First-principles data

Calculations on the point defect Bi_{Ge} in Ni₉Ge₂As (#123) (1/8 substitution) with DFT-r2SCAN yield a lattice constant a of 3.560 Å, a lattice constant c of 10.68 Å, a mean distance from the doped site to its 12 nearest neighbours of 2.615 Å and a change in volume per atom of 1.958 %.
With DFT-r2SCAN, we obtain for W2Cr4GeSi (P4/mmm) a lattice constant a of 4.347 Å, a lattice constant c of 5.572 Å, a density of 10.67 g/cm³, a mean distance to the nearest neighbour of 2.571 Å and a mean distance from Cr to its 14 nearest neighbours of 2.751 Å.
With DFT-r2SCAN, we obtain for Sc2Fe3Cu (P63/mmc) a lattice constant a of 4.956 Å, a lattice constant c of 8.320 Å, a density of 6.024 g/cm³, a mean distance to the nearest neighbour of 2.608 Å and a shortest distance between two atoms of 2.429 Å.
Calculations on the point defect Ag_{Rh} (site 2 of 3) in La₂ScRh₄Si₃ (#21) (1/12 substitution) with DFT-r2SCAN yield a lattice constant a of 5.910 Å, a lattice constant b of 5.895 Å, a lattice constant c of 10.62 Å, a mean distance from the doped site to its 4 nearest neighbours of 2.555 Å and a change in volume per atom of 1.017 %.